DFT results

r2SCAN+rVV10 on rev-vdW-DF2 geometries gives an ordered monolayer of the carboxylic acid C8H8O2 (R-COOH → RCOO* + ½ H2, R = benzyl) on pristine Al(111) (molecules packed at 4.15 per nm², 2 to a cell) (remark: not checked against measurements; a thicker slab binds a little more weakly) an energy change per molecule on reaction of the gas with the uncoated surface (negative if energy is released) of -2.18 eV.
ωB97M-V//ωB97X-D3(BJ) predicts that the gas-phase oxidative addition Ru(CO)3 + GeH4 → RuH(GeH3)(CO)3 has an Eckart tunnelling correction κ for the highest-energy TS at 100 °C of 1, an Eckart tunnelling correction κ for the highest-energy TS at 200 °C of 1, an Eckart tunnelling correction κ for the highest-energy TS at 300 °C of 1 and an Eckart tunnelling correction κ for the highest-energy TS at 400 °C of 1.
r2SCAN ΔSCF on r2SCAN+rVV10 geometries gives a C atom (bonded to H and 2 C, and to Ru of the surface; one of 4 alike) of intact adsorbed MgCp2 on clean RuAl(110) (adsorbed at an areal density of 1.00/nm²) (remark: its lab check passed, but had no case like this; partly dissociated, with a bond stretched by over 18%; at best metastable, as a reacted form is lower) a C 1s binding energy (referenced to the Fermi level, calibrated to one measured line) of 283.93 eV.
HSE06 gives the $\mathrm{Zr_{Si}}$–$\mathrm{Ge_{Si}}$ pair in low quartz (silicon(IV) oxide) (charge -1, spin 1/2, about C1 symmetry, nucleus: O with 1 Si at 1.59 Å and 1 Ge at 1.83 Å, 1.83 Å from the atom with the most spin) (remark: a lower, rearranged state exists) a ¹⁷O A-tensor eigenvalue of smallest magnitude of -119 MHz, a principal component of A(¹⁷O) with the second-largest magnitude of -120 MHz, a principal component of A(¹⁷O) with the largest absolute value of -180 MHz and a core-polarisation term of the isotropic ¹⁷O HFCC of 14.7 MHz.
r2SCAN predicts that an In atom (bonded to 6 O; 3.03 Å from the defect) at interstitial H (charge -1; as a hydroxyl; nearest metals In at 2.6 Å, In at 2.6 Å, Ga at 2.8 Å, Ga at 2.9 Å and In at 2.9 Å) in indium gallium oxide (amorphous, 2 In per 1 Ga) (remark: not checked against measurements; a learned potential made the glass; it may ionize in a larger cell; metals trap two of the electrons, and in HSE06 such forms are almost never as stable as charge +1; includes a lasting rearrangement of the glass; without the cell's charged background, about 0.2 eV higher per unit of positive charge; with the core hole its sign may differ) has an In 1s binding energy shift without final-state effects, relative to the In average in the defect-free film of -0.41 eV and an initial-state In 1s core-level shift (CLS) from the same atom's binding energy in the pristine structure of -0.26 eV.
r2SCAN on r2SCAN+rVV10 geometries predicts that a C atom (in C5H5; bonded to H and 2 C; C-C 1.39 to 1.43 Å; one of 2 alike) of reacted NiCp2 (split into C5H5Ni (on N) and C5H5 (on Ti)) on clean TiN(100) (adsorbed at an areal density of 0.86/nm²) (remark: other products may be lower) has a ground-state q$_{Bader}$(C) of -0.08 e, a q$_{Bader}$(C) with the core hole (hole charge included) of -1.26 e and an extra electrons in the adsorbate's Bader volumes with the core hole relative to the ground state (overestimate of charge transfer) of 0.54.
LAK on r2SCAN geometries predicts that an O atom (bonded to 3 In and 1 Zn; 2.77 Å from the defect) at interstitial H (charge -1; as H on metal; nearest metals Zn at 1.6 Å, In at 2.0 Å, Zn at 2.4 Å, Zn at 2.6 Å and Zn at 3.2 Å) in amorphous In-Ga-Zn oxide (In:Ga:Zn = 5:1:6) (remark: such values missed their lab check; a learned potential made the glass; usually not the lowest form at this charge; includes a lasting rearrangement of the glass) has a nuclear quadrupole coupling constant C_Q of ¹⁷O of 2.73 MHz.
r2SCAN+rVV10 predicts that the band of the Si-O stretch of O bonded to Hf and Si (one mode per cell) at the reacting site after the step O-H* + SiCl4 → O-SiCl3* + HCl on OH-covered monoclinic HfO$_2$(-111) (2.3 terminal OH nm⁻², 2.3 bridging OH nm⁻²) (1.3 nm² supercell) (remark: the product may have lower forms) has a mean length of the bonds involved in the stretch of 1.629 Å and a Cartesian interatomic force constant along the bond of 24.9 eV/Å².
r2SCAN-D4/SMD//B3LYP-D4 gives the aqueous cleavage of the Si-O bond of SiH2(SiH3)-OH (a cluster model of silicon) by acid hydrolysis with H3O⁺ (plus 3 explicit H2O, etchant conc. 1 M, proceeding associatively) (remark: this method missed its lab check; the change with temperature is unreliable; probably too high, as the hydronium must stay beside the bond) a log10(k$_{Eyring}$/s⁻¹) per bond at 80 °C with 1 mol/L etchant of 4.2 and a log10(k$_{Eyring}$/s⁻¹) per bond at 160 °C with 1 mol/L etchant of 4.3.
ωB97M-V/C-PCM//B3LYP-D4 gives the aqueous cleavage of the Si-C bond of SiF3-CH=CH2 (a cluster model of a low-k film, as made or after a plasma) by acid hydrolysis with H3O⁺ (3 further explicit waters, etchant at 1 mol/L, associative path) (remark: this method missed its lab check; probably too high, as the hydronium must stay beside the bond) a Δ‡G at 25 °C (greatest increase from the reactants or any preceding local minimum) of 161.4 kJ/mol and a log10(k$_{Eyring}$/s⁻¹) per bond at 25 °C with 1 mol/L etchant of -15.5.
r2SCAN gives a Ga atom (bonded to 4 O and 1 H; to 5 O without the defect; 1.93 Å from the defect) at an O vacancy holding one H (charge -1; as H on metal; the missing O was bonded to 1 In and 2 Ga; nearest metals Ga at 1.8 Å, Ga at 2.0 Å, In at 2.5 Å, Zn at 3.3 Å and Ga at 3.4 Å) in amorphous In-Ga-Zn oxide (In:Ga:Zn = 1:4:1) (remark: not checked against measurements; a learned potential made the glass; it may ionize in a larger cell; metals trap two of the electrons, and in HSE06 such forms are almost never as stable as charge +1; without the cell's charged background, about 0.2 eV higher per unit of positive charge; with the core hole its sign may differ) a Ga 1s binding energy shift without final-state effects, relative to the Ga average in the defect-free film of -0.04 eV and an initial-state Ga 1s core-level shift (CLS) from the same atom's binding energy in the pristine structure of 0.48 eV.
B2GP-PLYP-D3(BJ)//ωB97X-D3(BJ) gives gas-phase dissociative electron capture by Co(SiH$_3$)(CO)$_4$ to give CO and the rearranged Co(SiH$_3$)(CO)$_3$⁻ anion (remark: not checked against measurements; the double hybrid and the other functionals disagree; spin-contaminated) a thermochemical threshold E$_{th}$(0 K) of 1.43 eV.
dielectric-dependent range-separated hybrid r2SCAN gives CH_Se in free-standing monolayer 1T-SnSe$_2$ (remark: the defect holds the carrier little better than the perfect sheet does; such values missed their lab check) a (2+/+) double donor level above the valence band of 0.17 eV, a (2+/+) double donor level below the conduction band of 2.19 eV and an absolute (+2/+1) transition level (vacuum level = 0) of -6.87 eV.
RPBE//r2SCAN+rVV10 predicts that the etch step (*NH)2(*O)Si(OH) + HF(g) → (*NH)2SiF(OH) + *OH (HF breaking the Si-O back bond) on a-Si$_2$N$_2$O with coverages of 1.7 nm⁻² for NH$_2$, 3.4 nm⁻² for OH and 3.4 nm⁻² for NH (1.18 nm² slab cell, reaction at the Si with starting bonds of 1.62 and 1.66 Å to O and 1.70 and 1.73 Å to N, of which the 1.66 Å one is cleaved) (remark: r2SCAN+rVV10 missed its lab check on barriers; a higher saddle may lie on the way; its edge-sharing tetrahedra may be unusually reactive; one patch of a glass that a learned potential made; one site of one small amorphous model; the product has a lower form; the surface is metastable, as it has a lower form) has an energy barrier for the reverse reaction of 1.63 eV.
r2SCAN (VASP) predicts that Pd solute atom at an Ag lattice site, coherent TB on (111), in cubic metallic silver in No. 225 (with respect to the same site in the bulk) (remark: not checked against measurements) has an E$_{seg}$ (hexagonal stacking, 0.0 Å from the fault midplane) of 0.015 eV, a site energy at 2.4 Å from the fault center (cubic stacking) of 0.008 eV and a site energy at 4.8 Å from the fault center (cubic stacking) of 0.001 eV.
LAK on r2SCAN geometries gives a Ga atom (bonded to 4 O; 4.00 Å from the defect) at an O vacancy with one H 2.5 Å away (charge -1; as H on metal; the missing O was bonded to 1 Ga and 2 Zn; the metals nearest to the vacant site are Zn at 1.3 Å, Ga at 1.7 Å, Ga at 2.8 Å, Zn at 2.9 Å and Zn at 3.4 Å) in non-crystalline In–Ga–Zn oxide with [In]:[Ga]:[Zn] = 1:3:6 (remark: such values missed their lab check; a learned potential made the glass; metals trap two of the electrons, and in HSE06 such forms are almost never as stable as charge +1) a ⁷¹Ga NMR quadrupolar coupling parameter C_Q of 10.1 MHz.
rev-vdW-DF2 predicts that the reaction Co(Me-amd)2* → Co(CH3NC(CH2)NCH3)(Me-amd)* + H* on Si-terminated CoSi2(111) precovered with 6.1 I per nm² (1.49 nm² cell, Me-amd: N,N'-dimethylacetamidinate) (remark: this method missed its lab check on clean surfaces' barriers; the surface itself rearranges; the search may have missed a lower arrangement of the layer; it binds differently on the clean surface) has a TS energy shift, covered minus clean surface, gas-referenced of 4.31 eV.
optB88-vdW on rev-vdW-DF2 geometries gives an ordered monolayer of the carboxylic acid C12H22O2 (R-COOH → RCOO* + H*, R = undec-10-enyl, H* on a surface anion) on bare wurtzite ZnO(10-10) (2.98 molecules per nm², 1 per cell) (remark: this kind of calculation missed its lab check; such changes were mostly too negative) a work function shift ΔΦ on coating (vacuum-level step, excluding band bending) of -0.54 eV.
LAK on r2SCAN geometries gives an In atom (bonded to 5 O; 3.69 Å from the defect) at interstitial H (charge -1; as H on metal; nearest metals In at 1.8 Å, In at 1.9 Å, In at 3.0 Å, In at 3.5 Å and Zn at 3.6 Å) in indium zinc oxide (amorphous, 5 In per 1 Zn) (remark: such values missed their lab check, which had only other elements; a learned potential made the glass; usually not the lowest form at this charge) a ¹¹⁵In NQCC (C_Q) of 214 MHz.
LAK on r2SCAN geometries predicts that an O atom (bonded to 1 In and 2 Ga; 3.04 Å from the defect) at interstitial H (charge -1; as a hydroxyl; nearest metals Ga at 2.6 Å, Ga at 2.6 Å, Ga at 2.8 Å, Ga at 3.4 Å and Zn at 3.4 Å) in amorphous In-Ga-Zn oxide (In:Ga:Zn = 2:3:1) (remark: such values missed their lab check; a learned potential made the glass; it may ionize in a larger cell; metals trap two of the electrons, and in HSE06 such forms are almost never as stable as charge +1) has a nuclear quadrupole coupling constant C_Q of ¹⁷O of 4.73 MHz.
PBEsol on rescaled r2SCAN geometries predicts that a free-standing 3.95 nm thick (110) film of Ir in Fm-3m (29 atomic layers, 300 K, current along [1-10]) (remark: not checked against measurements; a lower magnetic state may have been missed) has a conductance per unit width in the ballistic limit of 80.3 G₀/nm, a ballistic conductance per unit area of 1.58 ×10¹⁵ S/m², a ballistic G/A as a fraction of the bulk value of 0.775 and a relative conductivity σ/σ$_{bulk}$ (constant-τ approximation, same τ for both) of 0.637.
ωB97M-V//ωB97X-D3(BJ) predicts that the gas-phase dissociation SbH(NEtMe)2⁺ → SbH(NEtMe) + NEtMe⁺ (rearranged) (remark: not checked against measurements) has a dissociation energy D_0 of 0.19 eV.
harmonic transition-state theory on rev-vdW-DF2 gives the reaction MoHCp(CO)3* → MoHCp(CO)2* + CO* on Mo(110) precovered with 9.1 CO per nm² (1.75 nm² cell) (remark: this method missed its lab check on clean surfaces' barriers; the saddle has no imaginary mode on a rigid slab; may be too fast, as any rise to the separated fragments isn't counted) a log10 of the forward rate constant in s⁻¹ at 200 °C of 11.7, a log10 of the forward rate constant in s⁻¹ at 300 °C of 11.9 and a log10 of the forward rate constant in s⁻¹ at 400 °C of 12.1.
r2SCAN ΔSCF on r2SCAN+rVV10 geometries gives a surface In atom (bonded to 3 As, and to Br of the adsorbate; 0.3 Å below the adsorbate-free surface's top heavy atom) beside reacted HBr (split into Br (on In) and H (on As)) on clean In$_{0.5}$Ga$_{0.5}$As(110) (adsorbed at an areal density of 0.69/nm²) (remark: its lab check passed, but had no case like this; the alloy is an ordered stand-in; other products may be lower) an In 3d5/2 binding energy shift relative to the substrate peak of -0.18 eV, an initial-state In 3d5/2 chemical shift referenced to the substrate signal of -0.40 eV and an In 3d5/2 XPS shift due to final-state effects, measured from the substrate's own peak of 0.22 eV.
r2SCAN on HSE06 geometries gives the point defect $\mathrm{Tc_{Al}}$ in aluminium nitride (charge -1, spin 5/2, about C3v symmetry, nucleus: N with 4 Al at 1.89 to 1.90 Å, 3.16 Å from the atom with the most spin) a ¹⁴N quadrupole coupling constant e²qQ/h of -0.04 MHz and a spin density integrated over the atom's Voronoi cell of 0.033 electrons.
r2SCAN (VASP) gives Cu on Cd's site at the I2 stacking fault on (0001) in CdSe in P63mc (charge -1) (remark: not checked against measurements; uncertain by about 0.01 eV from the potential step across the fault) a dopant segregation energy at the site closest to the fault plane, taken from the side of the polar fault with the lower dopant energy, negative values meaning segregation is favored of 0.003 eV and a minimum segregation energy over sites near the planar fault, for the side of the polar fault on which the defect has the lower energy, negative if bound to the fault of -0.004 eV.
r2SCAN with semicore states predicts that an O atom (bonded to 3 Ga at 1.85 to 1.92 Å) in amorphous-phase Ga$_2$O$_3$ (defect-free quenched configuration #8) (remark: such values missed their lab check; a learned potential made the glass) has a nuclear quadrupole coupling constant C_Q of ¹⁷O of 4.62 MHz.
DD-RSH-CAM + a hydrogenic model with r2SCAN's band mass predicts that Be on In's site in zinc-blende InSb in F-43m (remark: an unsure finite-size correction; spin-orbit coupling matters here, and is left out; this method missed its lab check) has a (0/-) acceptor level above the valence band of 0.02 eV and a (0/-) acceptor level below the conduction band of 0.42 eV.
DD-PBE0 on HSE06 geometries predicts that the point defect $\mathrm{Pd_{In}}$ in c-diindium trioxide (charge 0, spin 1/2, on the In site with 6 O at a mean 2.18 Å, about Ci symmetry, nucleus: In with 6 O at 2.12 to 2.23 Å, 3.81 Å from the atom with the most spin, mean of 2 alike) has a ¹¹⁵In nuclear quadrupole coupling constant of -120 MHz and a spin density integrated over the atom's Voronoi cell of 0.001 electrons.
rev-vdW-DF2 predicts that the dissociation of adsorbed MoO$_2$I into adsorbed MoOI and O on Mo/Si-terminated tetragonal MoSi$_2$(110) has a Mo–O distance in the transition state, breaking bond of 2.50 Å, a rigid-slab imaginary frequency at the first-order saddle point, given as a positive number of 66 1/cm, a net Bader charge of the adsorbate at the transition state of -1.80 e and a ZPE correction to the forward barrier of -0.01 eV.
r2SCAN+rVV10 predicts that the etch step (*Si)(*SiH)2SiF + HF(g) + H2O(g) → (*Si)(*SiH)SiF2 + *SiH2 + H2O(g) (HF breaking the Si-Si chain bond, with H2O as the proton's relay) on H-Si(110) surface with each top Si atom singly terminated (1.25 nm² supercell) has a lower limit of the transition-state imaginary vibrational frequency of 969 1/cm.
r2SCAN on r2SCAN+rVV10 geometries gives a C atom (in C4H9O; bonded to 3 H and C; one of 3 alike) of reacted tBuOH (split into C4H9O (on Zr) and H (on O)) on clean (-111) face of ZrO$_2$ in the monoclinic phase (adsorbed at an areal density of 0.75/nm²) (remark: other products may be lower) a ground-state q$_{Bader}$(C) of -0.03 e, a q$_{Bader}$(C) with the core hole (hole charge included) of -1.12 e, an extra electrons in the adsorbate's Bader volumes with the core hole relative to the ground state (overestimate of charge transfer) of 0.12 and an initial-state ΔBE(C 1s) range across like atoms (max − min) of 0.11 eV.